DFT results

HSE06 run on Ga7AlSb8 [F-43m, #216] finished: calculated bandgap energy = 0.84 eV
DD-RSH-CAM with spin-orbit coupling run on Ga2Te3 [Cc, #9] finished: calculated bandgap energy = 1.31 eV [experiment: Ga2Te3 (sphalerite, F-43m): band gap 1.35 eV (298 K)]
HSE06 run on Mg5ZnN4 [Pmmn] finished: calculated bandgap energy = 2.05 eV
r²SCAN run on BaPbTeO6 [P312, #149] finished: calculated bandgap energy = 2.37 eV
HSE06 run on Ba3Ga3N5 [C2/c] finished: calculated bandgap energy = 2.60 eV
HSE06 run on ErGeH [Cmcm, #63] (remark: 4f levels left out) finished: calculated bandgap energy = 0.00 eV
DD-RSH-CAM with spin-orbit coupling run on CaGa2Te4 [Cccm] finished: calculated bandgap energy = 1.10 eV
HSE06 run on MgSn2O3 [Pnma] finished: calculated bandgap energy = 1.63 eV